First-principles data

- VPt3, (001) film, about 9 Å thick ({0001} on the underlying hexagonal axes), with Pd for the outermost Pt: HSE06 (remark: doubtful) work function 4.6 eV
- ZrTi2V2N5 in I4/mmm, (110) surface, 4.2 Å film: HSE06 (remark: doubtful) work function 2.5 eV
- Mg5Ga4Al4 in I4/m, #87, (1 1 0)-oriented surface, 7.7 Å film: HSE06 work function 3.8 eV
- TaZn3 in P63/mmc, (0001) surface, 6.7 Å film: HSE06 work function 4.3 eV
- Mg2Pt in I4/mcm, #140, (1 0 1)-oriented surface, 14.7 Å film: r2SCAN+SOC work function 3.9 eV
- CaY2Ag6 in P6/mmm, (10-10) surface, 21.0 Å film: optPBE-vdW work function 4.0 eV
- HfNbMn2 in Fm-3m, (110) surface, 6.5 Å film: HSE06 (remark: doubtful) work function 4.3 eV
- AlB2-type VB2 in P6/mmm, (10-11) surface, 11.7 Å film: LDA work function 5.0 eV [measured: VB2 (P6/mmm): work function 3.95 eV (thermionic emission)]
- NiAs-type aluminum monophosphide, (10-10)-oriented surface, 15.5 Å film: HSE06 work function 6.1 eV
- Ru4Ir in R-3m, #166, (10-11)-oriented surface, 6.9 Å film: HSE06 work function 4.7 eV
- Sc3RuPt2 in P-3m1, #164, (10-10)-oriented surface, 15.8 Å film: r2SCAN+SOC work function 3.6 eV
- Ti6CSb2 in Fm-3m, #225, (1 0 1)-oriented surface, 19.1 Å film: r2SCAN work function 4.0 eV
- MgScPt in Pnma, #62, (0 0 1)-oriented surface, 16.5 Å film: PBEsol work function 3.4 eV
- SnPtGe in F-43m, #216, (1 1 0)-oriented surface, 6.6 Å film: WC work function 4.5 eV
- WPt8 in I4/mmm, (001) surface, 3.9 Å film: r2SCAN work function 5.6 eV
- dicesium uranium hexabromide (Cs2UBr6) in Fm-3m, #225, (1 1 1)-oriented surface, 6.4 Å film: r2SCAN (remark: doubtful) work function 4.4 eV
- La3Pt3P2 in Cmcm, #63, (1 1 0)-oriented surface, 7.8 Å film: rev-vdW-DF2 work function 3.9 eV
- YFePdSi2 in I-4m2, #119, (1 0 0)-oriented surface, 7.9 Å film: HISS (remark: doubtful) work function 4.2 eV
- WRh8 in I4/mmm, #139, (1 0 0)-oriented surface, 8.1 Å film: PBEsol work function 4.5 eV
- BaCa in P4/nmm, (100) surface, 9.3 Å film: HSE12s work function 2.5 eV
- HfRhNiZn in I-4m2, #119, (1 0 0)-oriented surface, 8.1 Å film: PBEsol work function 4.3 eV
- Co3PtNi2, (100) thin film, about 11 Å thick (on the ordered crystal's own axes), with Pd for the outermost Ni: BEEF-vdW work function 4.8 eV
- In2AsSb in P4/nmm, (100) surface, 11.3 Å film: PBEsol work function 4.3 eV
- Y3PdZn3Si2 in P-62m, #189, (10-10)-oriented surface, 11.7 Å film: PBEsol work function 3.1 eV
- TaNb2C3 in P4/nmm, (100) surface, 9.4 Å film: HSE06 work function 3.8 eV
- PtAu8Ag6 in R-3, #148, (10-11)-oriented surface, 11.7 Å film: v2-sregTM work function 4.6 eV
- Ta4WC5 in I4/mmm, #139, (1 1 0)-oriented surface, 8.8 Å film: HSE06 work function 3.6 eV
- BaNiGe2 in R-3m, #166, (11-20)-oriented surface, 6.1 Å film: HSE06 work function 3.1 eV
- MgAu4Zn2Al in R-3m, #166, (10-10)-oriented surface, 6.5 Å film: r2SCAN work function 4.3 eV
- SrCa2Zn2, (100) thin film, about 9 Å thick (on the ordered crystal's own axes), with Mg for the outermost Ca: r2SCAN work function 3.0 eV
- BeCu in Pm-3m, #221, (1 1 0)-oriented surface, 15.1 Å film: PBEsol work function 5.2 eV
- ZrGaSe in P4/nmm, #129, (1 0 0)-oriented surface, 7.3 Å film: r2SCAN work function 4.4 eV